Simulation summary

(111) surface of iridium with 25% of its fcc hollows occupied by oxygen in a 2×2 superstructure, surface Ir atom (bonded to H and 9 Ir; 1.2 Å below the adsorbate-free surface's top heavy atom) beside adsorbed atomic H, coverage = 0.98/nm2 by r2SCAN on r2SCAN+rVV10 geometries → Q_Bader of Ir (ground state) -0.02 e, atoms-in-molecules (AIM) charge on Ir with the core vacancy present and its charge counted -0.21 e